## W_Ga near the a-HfO₂/a-InGa₃Zn₂O₈ interface, within non-crystalline InGa₃Zn₂O₈, 1.5 Å from interface no. 1
TASK results
remark: one site in one model; one charge is only metastable; the glass itself may hold the carrier; the same calculation in HSE06 missed its lab check
transition level above valence band of amorphous InGa3Zn2O8 (+1/0): 3.30 eV

## NZr (Fm3̄m), H interstitial, ground-state configuration, H adjacent to 4 Zr and 4 N, H₂ gas as the H reservoir
r2SCAN+rVV10 on rescaled r2SCAN geometries results
remark: not checked against measurements
solution energy (without zero-point energy): 1.35 eV
solution energy (with zero-point energy from r2SCAN): 1.47 eV

## scandium-doped wurtzite AlN (27.1% of cation sites), (0001) layer biaxially strained by 0%, one Al₃₅Sc₁₃N₄₈ quasirandom cell, no configurational averaging
PBEsol results
remark: the same calculation in r2SCAN+rVV10 missed its lab check
electromechanical coupling kt²: 18.4 %

## gas-phase dissociative ionization e⁻ + TiCpMe2 → TiMe2 + Cp⁺ + 2 e⁻
r2SCAN-D4//ωB97X-D3(BJ) results
remark: not checked against measurements
thermochemical threshold energy at 0 K: 12.18 eV

## Al₃Sc (Pm3̄m), La dopant on a Sc site
RPBE on r2SCAN geometries results
remark: not checked against measurements
solution energy (against bulk La and bulk Sc): 1.07 eV

## otherwise H-covered Si(001)-2×1, band of the C-Si stretch of SiH2 bonded to C and Cl (mixed with the skeletal bend at C bonded to four Si; one mode per cell) at the reacting site after the step SiH2Cl2(g) → SiH2Cl* + Cl* (at the two atoms of one dimer (bare Si and bare C)), 2.4 nm² cell
rev-vdW-DF2 results
remark: the product may have lower forms
harmonic wavenumber: 756 cm-1

## wurtzite OZn (P6₃mc), Na dopant on a Zn site paired with a S dopant on an O site, charge +3, atom: O with 1 S at 1.63 Å, 2 Zn at 2.13 to 2.15 Å and 1 Na at 2.29 Å, 1.5 Å from the defect
r2SCAN results
Bader charge of O (ground state): -1.24 e
change in the Bader charge of O (from the perfect crystal): 0.03 e

## In2O3 (Ia-3) with Al on 1.56% of the In sites (4.8×10²⁰ cm⁻³), periodic array of neutral dopants, site beside 6 O, at the undoped r2SCAN lattice, site symmetry -3, no spin-orbit coupling
LAK on r2SCAN geometries results
remark: the same calculation in HSE06 missed its lab check; another form is close in energy, and other methods may prefer it
calculated change in the band gap on doping (between the host-like band edges): -0.005 eV

## β-N₄Si₃, Li interstitial, 1E20 defects/cc, defect charge +1, free-carrier scattering off
PBEsol (partly with r2SCAN force constants) + T-matrix and Boltzmann transport results
remark: the same calculation in r2SCAN missed its lab check on dopants that give free carriers; the defect's scattering is probably a little low; this method makes the pure crystal's conductivity far too high; rough, as an atom is too loosely held to be harmonic
lattice thermal conductivity at 300 K (perpendicular to c): 97.6 W/(m K)
lattice thermal conductivity at 300 K (along c): 226 W/(m K)

## cation-deficient wurtzite AlN with 2.08% of cation sites vacant to compensate O on 6.25% of anion sites, +2% biaxially strained (0001) film, modeled with a cell of Al₄₇N₄₅O₃
r2SCAN+rVV10 results
remark: not checked against measurements
longitudinal sound speed along c at open circuit: 10.48 km/s

## O-exchanged, initially bare TiN(100) (11.2 N nm⁻² replaced), removal of one surface atom as Ti(g), 0.71 nm² supercell
rev-vdW-DF2//r2SCAN+rVV10 results
remark: not checked against measurements; an upper bound; r2SCAN+rVV10's magnetism here may be an artefact; the slab may be too thin
removal energy (at the easiest site found, with any ligands taken from the surface): 5.45 eV

## Mo₆S₈Sn (R3̄), at the r2SCAN equilibrium geometry
PBEsol results
mean Fermi velocity: 1.80 ×10⁵ m/s